DFT results

DFT (PBEsol) predicts that K4InBr5 in I4/m has a hole effective mass mh* harmonically averaged over directions of 0.717 m_e, a modulus of rigidity (Hill average) of 7.69 GPa, a VRH-averaged elastic modulus E of 19.96 GPa, an elastic modulus C11 of 34.11 GPa and an elastic modulus C12 of 9.86 GPa.

MEAM (force field) predicts that the (110) surface of Mn5Fe2Ni3 in P4/mmm (film thickness 6.0 Å) has a γ_surf of 1.59 J/m2.

DFT (PBEsol) predicts that a neutral Hf vacancy defect (v_Hf) (site 2 of 2) in Hf2GaC in R3m (calculated in a cell of 28 atoms) has a density of states N(E) averaged over approximately EF ± 0.4 eV of 0.450 states/eV per atom.

HSE06 hybrid DFT gives the (11-20) surface of MgHf2C in R-3m (9.8 Å film) (remark: doubtful: it includes the strain energy of another functional's geometry) a γ_surf of 2.23 J/m2.

r2SCAN meta-GGA predicts that a neutral O vacancy defect (v_O) (3-fold site) in Hf2ZrGeO8 in I-42m (calculated in a cell of 24 atoms) has an average outward movement of the atoms coordinating the defect site of -0.042 Å and a maximum host-atom displacement of 0.137 Å.

DFT-LDA predicts that a substitutional Pd impurity at the Ti site (Pd_Ti) in B2 TiCo in Pm-3m (1-in-16 replacement) has a density of states N(E) averaged over approximately EF ± 0.4 eV of 1.186 states/eV per atom, a spin polarisation near the Fermi level of 4.14 %, a net spin magnetic moment per cell of 3.534 μ_B and a largest local magnetic moment (spin contribution) of 0.379 μ_B.

mBEEF predicts that neutral antisite Cd on the P sublattice (Cd_P) in CsRbCd2P2 in P-3m1 (calculated in a cell of 24 atoms) (remark: doubtful: the moment doesn't fit the electron count, so bands are partly filled on this k-mesh) has a theoretical highest occupied to lowest unoccupied eigenvalue gap of 0.000 eV.

TM predicts that the (100) surface of WRu3 in I4/mmm (film thickness 9.5 Å) (remark: doubtful: it includes the strain energy of another functional's geometry) has a γ_surf of 3.71 J/m2.

r2SCAN meta-GGA gives the (10-10) surface of Y2ZrN3 in P-3m1 (5.8 Å film) a WF of 3.23 eV.

HSE06 hybrid DFT gives a (11-20)-oriented film of VTlF2 (~10 Å thick, indexed on the ordered crystal's axes) a theoretical E_gap of 0.00 eV.

N12 gives a substitutional Zn impurity at the Mn site (Zn_Mn) in BaSrMn2O5 in P4/mmm (1-in-8 replacement) (remark: not the ground state; doubtful: it includes the strain energy of another functional's geometry) a substitution energy of 0.11 eV.

HSE06 hybrid DFT predicts that the (001) surface of TiTa in P4/nmm (film thickness 6.4 Å) has a density of states N(E) averaged over approximately EF ± 0.2 eV of 0.800 states/eV per atom.

HSE06 hybrid DFT predicts that the (10-10) surface of MgSc2N in P6_3/mmc (film thickness 13.9 Å) (remark: doubtful: it includes the strain energy of another functional's geometry) has a γ_surf of 1.42 J/m2.

DFT (PBEsol) gives a neutral Ra vacancy in RaSr2S3 in P-3m1 (24-atom cell) (remark: doubtful: the moment doesn't fit the electron count, so bands are partly filled on this k-mesh) a net spin magnetic moment per cell of 1.641 μ_B and a largest local magnetic moment (spin contribution) of 0.114 μ_B.

OFR2 gives a (100)-oriented film of Au3Ag8 (roughly 9 Å in thickness, corresponding to a {510} face of the cubic parent) a theoretical E_gap of 0.00 eV.

r2SCAN meta-GGA gives the (100) surface of Nb2RhCo2 in P4/mbm (film thickness 6.7 Å) a theoretical E_gap of 0.00 eV.